First-principles data

Pb3Se2Te in P-3m1 was studied in PW91 (remark: without LO-TO splitting), where its top optical phonon equals 138 cm⁻¹.
Within WC, AlAsGaP in Pmm2 (-0.8% uniaxial strain along [010]) is found to have a mean electron mass of 0.31 electron masses.
Al$_{2}$BiO$_{6}$V in R3 was studied in DFT (r2SCAN), where its net moment equals 0.20 μB per atom.
Au$_{2}$GaO$_{4}$Sc in P$\bar{3}$m1 was studied in SevenNet-0 (machine-learned potential), where its elastic constant C44 equals 17.54 GPa, its Poisson's ratio (Hill average) equals 0.382, its longitudinal speed of sound in a polycrystal equals 4.678 km/s, its transverse speed of sound in a polycrystal equals 2.045 km/s and its elastic Debye temperature equals 289.4 K.
Al$_{2}$O$_{5}$Zr in Cmcm (+2.25% shear strain between [100] and [001]) was studied in DFT (r2SCAN), where its mean distance to the nearest neighbour equals 1.882 Å, its shortest distance from Zr to its first shell of neighbours equals 2.000 Å and its longest distance from Zr to its first shell of neighbours equals 2.276 Å.
ordered CdSe$_{0.5}$Te$_{0.5}$ in R3m was studied in DFT-PBE, where its elastic constant C33 equals 66.05 GPa, its elastic constant C44 equals 12.07 GPa, its Poisson's ratio (Hill average) equals 0.340, its longitudinal speed of sound in a polycrystal equals 3.257 km/s, its transverse speed of sound in a polycrystal equals 1.603 km/s and its elastic Debye temperature equals 167.2 K.
A 2D slab of Ga$_{2}$SeTe$_{2}$ was studied in revPBE, where its work function equals 5.10 eV.
Within DFT-PBEsol, N$_{2}$TaW in Pmm2 (+1% biaxial strain in the (010) plane) is found to have a lattice constant a of 2.891 Å, a lattice constant b of 2.872 Å, a lattice constant c of 5.047 Å, a density of 15.57 g/cm³, a mean distance to the nearest neighbour of 2.204 Å and a shortest distance from W to its first shell of neighbours of 2.198 Å.